DFT results

## 2H-moly disulfide, fluorine-hydrogen pair (F_S–Hᵢ), 2H, expt. lattice constants, q = 0, Cs defect symmetry
r2SCAN results
hydrogen–molybdenum bond distance in the defect center: 1.640 angstrom
fluorine–hydrogen bond distance in the defect center: 1.732 angstrom
total spin magnetic moment: 0 μB